Simulation summary

r2SCAN ΔSCF on HSE06 geometries predicts that an added Cl atom (bonded to 1 Si at 2.04 Å; 0.5 Å into the amorphous SiO2 from the interface) at a regular Si-Si bond with added Cl (charge 0; spin moment 1 μB; 1.0 Å into the Si from the interface) in a stack of model structure 2 for the SiO2-on-Si(001) system (remark: atoms' shifts narrowly missed their lab check; one small model of the interface; the mean of any spin-split line; the named bond stays whole, and another breaks) has a Cl 2p3/2 BE (vs. Si VBM, calibrated to one measured peak) of 199.03 eV. PBEsol ΔSCF on r2SCAN+rVV10 geometries predicts that a Cl atom (in ClOS; bonded to S, and to Zr of the surface) of reacted SOCl2 (split into ClOS (on O and Zr) and Cl (on Zr)) on clean monoclinic ZrO2(-111) surface (θ = 0.75 nm⁻²) (remark: its lab check passed, but had no case like this; other products may be lower) has a Cl 2p3/2 binding energy (referenced to the vacuum level of the adsorbate-free surface, calibrated to one measured line) of 203.95 eV. r2SCAN ΔSCF on r2SCAN+rVV10 geometries gives a Cl atom (bonded to B) of intact adsorbed BCl3 on AlN(10-10), with one NH2 on each top Al and one H on each top N (coverage 1.08 per nm²) (remark: its lab check passed, but had no case like this) a Cl 2p3/2 binding energy (referenced to the vacuum level of the adsorbate-free surface, calibrated to one measured line) of 203.26 eV. PBEsol ΔSCF on r2SCAN+rVV10 geometries predicts that a surface Cl atom (bonded to C of the adsorbate; 2.0 Å above the adsorbate-free surface's top heavy atom) beside reacted C2H2 (turned into C2H2Cl (with Cl from the slab, on Si)) on dimerized Si(100) (2×1) with a monolayer of Cl, one on each dimer atom (θ = 0.85 nm⁻²) (remark: other products may be lower) has a Cl 2p3/2 binding energy (referenced to the vacuum level of the adsorbate-free surface, calibrated to one measured line) of 205.16 eV. PBEsol ΔSCF on r2SCAN+rVV10 geometries gives a Cl atom (in Cl2Ga; bonded to Ga) of reacted GaCl3 (split into Cl2Ga (on Ir) and Cl (on Ir)) on Ir(111), with a quarter layer of O in fcc hollows (2×2) (coverage 0.98 per nm²) (remark: its lab check passed, but had no case like this; other products may be lower) a Cl 2p3/2 core-level binding energy (CLBE, Fermi-level reference, aligned to one measured peak) of 198.14 eV. r2SCAN ΔSCF on r2SCAN+rVV10 geometries gives a Cl atom (bonded to 2 Hf of the surface) of reacted SiMeCl3 (split into CH3Cl2Si (on Hf and O) and Cl (on Hf)) on clean monoclinic HfO2(-111) surface (θ = 0.76 nm⁻²) (remark: its lab check passed, but had no case like this; other products may be lower) a Cl 2p3/2 binding energy (referenced to the vacuum level of the adsorbate-free surface, calibrated to one measured line) of 203.58 eV. PBEsol ΔSCF on r2SCAN+rVV10 geometries gives a Cl atom (bonded to Ti of the surface) of reacted SiMe3Cl (split into C3H9Si (on O) and Cl (on Ti)) on bare rutile TiO2(110) (coverage 0.87 per nm²) (remark: its lab check passed, but had no case like this; other products may be lower) a Cl 2p3/2 binding energy (referenced to the vacuum level of the adsorbate-free surface, calibrated to one measured line) of 203.90 eV. r2SCAN ΔSCF on r2SCAN+rVV10 geometries gives a Cl atom (bonded to Ti of the surface; one of 2 alike) of the adsorbed product of the step TiCl3* → TiCl2* + Cl* (earlier: TiCl4 dissociates at its bond to Cl) on pristine TiN (100) facet (θ = 0.86 nm⁻²) (remark: its lab check passed, but had no case like this; the product may have lower forms) a Cl 2p3/2 core-level binding energy (CLBE, Fermi-level reference, aligned to one measured peak) of 197.94 eV. r2SCAN ΔSCF on r2SCAN+rVV10 geometries gives a Cl atom (in Cl5Si2; bonded to Si; accepting an H bond from O) of the adsorbed product of the step O-H* + Si2Cl6 → O-Si(SiCl3)Cl2* + HCl (SiCl3 = trichlorosilyl) on hydroxylated (010) face of beta-Ga2O3 bearing 5.8 terminal and 5.8 bridging OH groups per square nanometer (θ = 0.73 nm⁻²) (remark: its lab check passed, but had no case like this; the product may have lower forms) a Cl 2p3/2 binding energy (referenced to the vacuum level of the adsorbate-free surface, calibrated to one measured line) of 203.34 eV. PBEsol ΔSCF on r2SCAN+rVV10 geometries gives a Cl atom (in Cl4Ta; bonded to Ta) of the adsorbed product of the step TaCl5 → TaCl4* + Cl* on bare Rh(111) (coverage 1.01 per nm²) (remark: its lab check passed, but had no case like this; the product may have lower forms) a Cl 2p3/2 core-level binding energy (CLBE, Fermi-level reference, aligned to one measured peak) of 198.37 eV. PBEsol ΔSCF on r2SCAN+rVV10 geometries predicts that a Cl atom (bonded to W, and to 2 Co of the surface; one of 3 alike) of intact adsorbed WCl5 on clean Co(0001) (θ = 1.19 nm⁻²) (remark: its lab check passed, but had no case like this) has a Cl 2p3/2 core-level binding energy (CLBE, Fermi-level reference, aligned to one measured peak) of 199.08 eV. r2SCAN ΔSCF on r2SCAN+rVV10 geometries gives a Cl atom (in Cl5Si2; bonded to Si; one of 5 alike) of reacted Si2Cl6 (split into Cl5Si2 (on O) and Cl (on Zn)) on hydroxylated wurtzite ZnO(0001) surface with 5.6 OH per nm² in bridge sites (θ = 0.92 nm⁻²) (remark: its lab check passed, but had no case like this; the slab has an unscreened polarization field; the slab's own field lowers the top's lines by roughly 0.2 eV against the substrate's; other products may be lower) a Cl 2p3/2 binding energy (referenced to the vacuum level of the adsorbate-free surface, calibrated to one measured line) of 203.90 eV. r2SCAN ΔSCF on r2SCAN+rVV10 geometries gives a Cl atom (bonded to Cl, and to Si of the surface) of intact adsorbed Cl2 on bare β-Si3N4 (0001) surface (θ = 0.67 nm⁻²) (remark: its lab check passed, but had no case like this; the surface is metastable, as it has a lower form; at best metastable, as a reacted form is lower; less sure, as electrons probably drifted into a level that the hole pulls down) a Cl 2p3/2 binding energy (referenced to the vacuum level of the adsorbate-free surface, calibrated to one measured line) of 206.65 eV. RPBE ΔSCF on r2SCAN+rVV10 geometries predicts that a Cl atom (in Cl4W; bonded to W, and to 2 Ti of the surface; one of 4 alike) of the adsorbed product of the step WCl5 → WCl4* + Cl* on clean Ti(0001) (θ = 0.84 nm⁻²) (remark: its lab check passed, but had no case like this; the product may have lower forms) has a Cl 2p3/2 core-level binding energy (CLBE, Fermi-level reference, aligned to one measured peak) of 199.74 eV. PBEsol ΔSCF on r2SCAN+rVV10 geometries predicts that a Cl atom (in ClF; bonded to F, and to La of the surface) of reacted ClF3 (split into ClF (on La) and 2 × F (on La)) on La2O3(0001) (hexagonal phase, clean surface) (θ = 0.83 nm⁻²) (remark: its lab check passed, but had no case like this; other products may be lower; a little less sure, as it converged slowly) has a Cl 2p3/2 binding energy (referenced to the vacuum level of the adsorbate-free surface, calibrated to one measured line) of 205.15 eV. PBEsol ΔSCF on r2SCAN+rVV10 geometries predicts that a Cl atom (in Cl3Si; bonded to Si; one of 3 alike) of reacted SiCl4 (split into Cl3Si (on C) and Cl (on C)) on unpassivated diamond (100) 2×1 with symmetric dimers (θ = 0.99 nm⁻²) (remark: its lab check passed, but had no case like this; other products may be lower) has a Cl 2p3/2 binding energy (referenced to the vacuum level of the adsorbate-free surface, calibrated to one measured line) of 205.25 eV.